Calculated properties

Compound & Space group & Theory & Remark & Result \\
\hline
NbCrGaC & P-6m2, No. 187 & r²SCAN & - & formation energy -0.33 eV/atom \\
Y3GeN & Cmcm, No. 63 & r²SCAN & metallic, and in good metals electrons carry most of the heat & bulk over shear modulus 1.65; longitudinal sound speed 5.53 km/s; transverse sound speed 3.20 km/s; mean sound speed 3.55 km/s; Debye temperature 383 K; minimum lattice thermal conductivity 0.87 W/(m K) \\
K3CrH7 & Fmm2, No. 42 & HSE06 & - & computed least direct gap 4.64 eV \\
Sr3Pd3Sn & Cmcm, No. 63 & r²SCAN & - & absorption of a small sphere in water (400 to 700 nm) 29 μm²/μm³; absorption of a small sphere in water (700 to 1350 nm) 6.7 μm²/μm³ \\
MgCoGa3 & Pnma, No. 62 & r²SCAN & - & interband ε2 (0.5 eV) 80; interband ε2 (0.75 eV) 51; interband ε2 (1 eV) 44; interband ε2 (1.25 eV) 38; interband ε2 (1.5 eV) 28; interband ε2 (2 eV) 22 \\
Y3Pd20Ge6 & Fm-3m, No. 225 & r²SCAN & - & plasma frequency 2.77 eV; rms Fermi velocity 3.66 ×10⁵ m/s; resistivity times mean free path 25.5 ×10⁻¹⁶ Ω m² \\
RbEuMnO3 & Cmcm, No. 63 & r²SCAN+U & - & mean electron effective mass 13.00 m_e \\
Ag9Ge2O8I & C2/m, No. 12 & r²SCAN & - & states at Fermi level with spin-orbit coupling 0.04 per eV per atom \\